| Formula | Space group | Case | Method | Remark | Zinc-67 hyperfine interaction along the principal axis of weakest coupling [MHz] | Principal component of A(⁶⁷Zn) with the second-largest absolute value [MHz] | Largest-magnitude principal value of the ⁶⁷Zn hyperfine tensor [MHz] |
|---|---|---|---|---|---|---|---|
| wurtzite ZnO | - | S–N complex (S_O–N_O), charge +2, spin 1/2, about C1 symmetry, nucleus: Zn with 3 O at 1.95 to 1.97 Å and 1 N at 2.05 Å, 2.05 Å from the atom with the most spin | DFT-HSE06 | the isotropic part lacks core polarization | -7.61 | -10.4 | -11.5 |
| wurtzite GaN | P63mc | Fe on Ga's site next to Zn on Ga's site, charge 0, spin 2, about C1 symmetry, nucleus: Zn with 4 N at 1.99 to 2.13 Å, part of the defect, 3.19 Å from the atom with the most spin | DFT-HSE06 | the isotropic part lacks core polarization | 6.10 | 7.22 | 8.25 |
| α-Al2O3 | - | Zn–Y complex (Zn_Al–Y_Al), charge +2, spin 3/2, about C1 symmetry, nucleus: Zn with 4 O at 1.88 to 2.05 Å, part of the defect, 2.49 Å from the atom with the most spin | DFT-HSE06 | the ground state is unsure; the isotropic part lacks core polarization | -8.15 | -8.50 | -10.1 |